Within PBE0-D3(BJ)//ωB97X-D3(BJ), the gas-phase dissociative electron attachment e⁻ + GeCp2 → GeCp⁻ (rearranged) + Cp (remark: not checked against measurements) is found to have a 0 K thermochemical limit for the reaction of 2.08 eV.
Within PBE0-D3(BJ)//ωB97X-D3(BJ), the gas-phase dissociative ionization e⁻ + SnH2Ph → SnHPh + H⁺ + 2 e⁻ (remark: not checked against measurements) is found to have a 0 K thermochemical limit for the reaction of 15.54 eV.
Within CCSD(T)//ωB97X-D3(BJ), the gas-phase dissociative ionization e⁻ + AlH2(SMe) → AlH2⁺ + SMe + 2 e⁻ (remark: not checked against measurements) is found to have a 0 K thermochemical limit for the reaction of 11.00 eV.
dissociative electron capture by gaseous AuCl(NH$_3$) to form the AuCl⁻ anion and neutral NH$_3$ was studied in B2GP-PLYP-D3(BJ)//ωB97X-D3(BJ) (remark: not checked against measurements), where its 0 K thermochemical limit for the reaction equals -0.10 eV.
VOBr$_2$⁻ formation by electron attachment to gas-phase VOBr$_3$ with loss of a neutral bromine atom was studied in ωB97M-V//ωB97X-D3(BJ) (remark: not checked against measurements; unsure, as CCSD(T) disagrees), where its 0 K thermochemical limit for the reaction equals -0.85 eV.
the gas-phase dissociative electron attachment e⁻ + OH → O⁻ + H was studied in CCSD(T)//ωB97X-D3(BJ) (remark: not checked against measurements), where its 0 K thermochemical limit for the reaction equals 2.95 eV.
the reaction BrCN(g) + e⁻ → Br⁺(g) + CN⁻(g) + e⁻ (parent molecule: cyanogen bromide) was studied in CCSD(T)//ωB97X-D3(BJ) (remark: not checked against measurements), where its 0 K thermochemical limit for the reaction equals 11.53 eV.
Within CCSD(T)//ωB97X-D3(BJ), the gas-phase ion-pair formation e⁻ + ZnMe(OEt) → ZnMe⁻ + OEt⁺ (rearranged) + e⁻ (remark: not checked against measurements) is found to have a 0 K thermochemical limit for the reaction of 9.39 eV.
the gas-phase dissociative ionization e⁻ + YCl3(SMe2) → YCl3⁺ + Me2S + 2 e⁻ was studied in r2SCAN-D4//ωB97X-D3(BJ) (remark: not checked against measurements), where its 0 K thermochemical limit for the reaction equals 11.60 eV.
the EI fragmentation GeF$_2$(NH$_2$) + e⁻ → [NH$_2$]⁺ + GeF$_2$ + 2e⁻ (gas phase) was studied in PBE0-D3(BJ)//ωB97X-D3(BJ) (remark: not checked against measurements), where its 0 K thermochemical limit for the reaction equals 12.51 eV.
the gas-phase dissociative electron attachment e⁻ + Si(NH2)(OMe)2 → Si(NH2)(OMe) + OCH3⁻ was studied in ωB97M-V//ωB97X-D3(BJ) (remark: not checked against measurements), where its 0 K thermochemical limit for the reaction equals 1.12 eV.
Within B2GP-PLYP-D3(BJ)//ωB97X-D3(BJ), the gas-phase DEA reaction WCl$_4$(NH$_2$) + e⁻ → WCl$_3$(NH$_2$) + Cl⁻ (remark: not checked against measurements) is found to have a 0 K thermochemical limit for the reaction of -0.04 eV.
Within r2SCAN-D4//ωB97X-D3(BJ), the gas-phase dissociative electron attachment e⁻ + IrCp(C2Me2) → Ir(C2Me2) + Cp⁻ (C2Me2: 2-butyne) (remark: not checked against measurements) is found to have a 0 K thermochemical limit for the reaction of 3.02 eV.
Within ωB97M-V//ωB97X-D3(BJ), the appearance of F⁺ from gaseous TiF$_2$Cl$_2$ under electron impact (co-products: TiFCl$_2$ + 2 e⁻) (remark: not checked against measurements) is found to have a 0 K thermochemical limit for the reaction of 22.76 eV.
the gas-phase dissociative electron attachment e⁻ + AlMe3(py) → AlMe2(py)⁻ + CH3 (py: pyridine) was studied in r2SCAN-D4//ωB97X-D3(BJ) (remark: not checked against measurements; a ground state's spin is unsure), where its 0 K thermochemical limit for the reaction equals 2.35 eV.
Within r2SCAN-D4//ωB97X-D3(BJ), the gas-phase dissociative electron attachment e⁻ + Mo(NtBu)Me2 → Mo(NtBu)Me + CH3⁻ (remark: not checked against measurements) is found to have a 0 K thermochemical limit for the reaction of 2.62 eV.
Within PBE0-D3(BJ)//ωB97X-D3(BJ), the gas-phase reaction e + SbO → O⁺ + Sb + 2e (remark: not checked against measurements) is found to have a 0 K thermochemical limit for the reaction of 17.84 eV.
the gas-phase dissociative electron attachment e⁻ + CoCp(CO) → Co(CO) + Cp⁻ was studied in r2SCAN-D4//ωB97X-D3(BJ) (remark: not checked against measurements), where its 0 K thermochemical limit for the reaction equals 2.18 eV.
Within PBE0-D3(BJ)//ωB97X-D3(BJ), the gas-phase ion-pair formation e⁻ + SiF3(NMe2) → SiF2(NMe2)⁺ + F⁻ + e⁻ (remark: not checked against measurements) is found to have a 0 K thermochemical limit for the reaction of 10.68 eV.
the gas-phase dissociative ionization e⁻ + Zr(vinyl)Cl3 → ZrCl3⁺ + C2H3 + 2 e⁻ was studied in ωB97M-V//ωB97X-D3(BJ) (remark: not checked against measurements), where its 0 K thermochemical limit for the reaction equals 11.28 eV.
the gas-phase dissociative electron attachment e⁻ + AlMe(NHtBu) → AlMe + NHtBu⁻ was studied in ωB97M-V//ωB97X-D3(BJ) (remark: not checked against measurements), where its 0 K thermochemical limit for the reaction equals 1.82 eV.
the gas-phase dissociative ionization e⁻ + GaMe2(OEt) → GaMe2⁺ + OEt + 2 e⁻ was studied in PBE0-D3(BJ)//ωB97X-D3(BJ) (remark: not checked against measurements; a structure keeps a stray imaginary mode), where its 0 K thermochemical limit for the reaction equals 9.75 eV.
the gas-phase dissociative electron attachment e⁻ + BMe2(NH2) → BMe(NH2)⁻ + CH3 was studied in PBE0-D3(BJ)//ωB97X-D3(BJ) (remark: not checked against measurements), where its 0 K thermochemical limit for the reaction equals 4.44 eV.
Within B2GP-PLYP-D3(BJ)//ωB97X-D3(BJ), the gas-phase dissociative ionization e⁻ + B(SH)2 → B(SH)⁺ + SH + 2 e⁻ (remark: not checked against measurements) is found to have a 0 K thermochemical limit for the reaction of 12.47 eV.